Simulation summary

Task: estimate the PBEsol result for PdAl2 (Pnma).
Answer: N(E) within ~0.4 eV of EF 0.247 states/eV per atom

Task: estimate the r2SCAN result for Vac_C^0 in Ti2CGe (R-3m) (relative to the pure elements, supercell of 28 atoms).
Answer: formation energy E_f 3.13 eV

Task: estimate the PBEsol+DMFT result for Co7Ni2Cu (P3m1).
Answer: maximum long-time d-shell magnetic moment in the paramagnetic phase 0.768 Bohr magnetons and instantaneous d-shell moment (maximum over sites) 1.610 Bohr magnetons

Task: estimate the optB88-vdW result for Cd substituting for Zn (site 2 of 3) in BaZn5 (Cmcm) (1 in 20) (remark: doubtful: it includes the strain energy of another functional's geometry).
Answer: substitution energy E_sub 0.19 eV

Q: What does MS-PBEl give for Cl_O (next to 2 In and 1 Ir) in IrInO4 (P2_1/c) (substituted fraction x = 1/16)?
A: The N(E) within ~0.4 eV of EF is 0.455 states/eV per atom.

Task: estimate the r2SCAN result for Te_S (site 2 of 2) in ordered CdS0.5Se0.5 (Pmm2) (substituted fraction x = 1/6).
Answer: substitution energy E_sub 0.62 eV

Task: estimate the GAM result for Zr2S3 (P-31c).
Answer: N(E) within ~0.4 eV of EF 0.463 states/eV per atom

Task: estimate the HSE06 result for a (100) film of Ba3Pd7In2 (about 14 Å thick (on the ordered crystal's own axes), with Ga for the outermost In) (remark: doubtful: a label or description may not fit the structure that was computed).
Answer: vacuum work function 3.25 eV

Task: estimate the r2SCAN result for the (110) surface of Cs2RbScF6 (Fm-3m) (13.2 Å film).
Answer: E_vac − E_CBM 0.98 eV

Task: estimate the WC result for the (100) surface of Zr6MoRh (I4/mmm) (11.6 Å film).
Answer: vacuum work function 3.49 eV

Q: What does MS1 give for Ru substituting for Si in CrB-type ScSi (Cmcm) (1 in 14)?
A: The N(E) within ~0.4 eV of EF is 0.545 states/eV per atom.

Q: What does HSE06 give for Au3Bi5Sb (P31m)?
A: The calculated bandgap is 0.00 eV.

Q: What does HSE06 give for an ordered Ge0.25Si0.75(100) slab (Pmmn) (H-terminated 11.7 Å slab)?
A: The calculated lowest direct band-gap energy E_dir is 1.565 eV.

Task: estimate the PBEsol result for NbV5 (P-3m1).
Answer: compression modulus 192 GPa

Q: What does r2SCAN give for Fe substituting for Si in Ni3Si (Pm-3m) (1 in 8)?
A: The substitution energy E_sub is 1.65 eV.

Q: What does PBEsol give for Ta2Ru3Rh3 (Pm)?
A: The formation enthalpy is -0.38 eV/atom.

Q: What does PBEsol give for BaSr2CaS4 (Cmmm)?
A: The θD from elastic constants is 327.1 K and the directional harmonic mean hole mass ⟨1/mh*⟩⁻¹ is 0.504 m_0.

Task: estimate the r2SCAN result for C_O (site 1 of 3) in Ruddlesden-Popper Sr3Fe2O7 (substituted fraction x = 1/28) (remark: doubtful).
Answer: electron spin polarization in an energy window around EF 11.20 %

Task: estimate the PBEsol result for a CoAu8(100) slab (I4/mmm) (4.3 Å thin film) (remark: not the ground state).
Answer: total magnetic moment per atom 0.23 μB/atom

Q: What does HSE06 give for Mg_i^0 in MgZn3SeTe3 (Pmm2) (relative to the pure elements, supercell of 32 atoms)?
A: The formation energy E_f is 1.25 eV.

Task: estimate the PBEsol result for the (100) surface of SmScGe (I4/mmm) (8.6 Å film).
Answer: E_surf 1.14 J/m^2

Task: estimate the PBEsol result for a thin (010)-oriented layer of Ca2VO4 (roughly 14 angstroms thick, using the ordered phase's crystallographic axes, outermost calcium atoms replaced by strontium).
Answer: largest single-site spin moment (m_max) 0.816 Bohr magnetons

Task: estimate the PBEsol result for a Mn6Co5Ga(010) slab (Cmmm) (6.0 Å thin film).
Answer: E_surf 2.77 J/m^2

Task: estimate the OFR2 result for TaIrSi (Pnma).
Answer: N(E) within ~0.4 eV of EF 0.302 states/eV per atom